Simulation summary

In the lab, SnS (Pnma) shows an ionisation energy of 4.71 eV (single crystal, 300 K, XPS). Calculations on the (001) facet of stannous sulfide [P41212] with r2SCAN+rVV10 yield an ionization energy of 4.66 eV.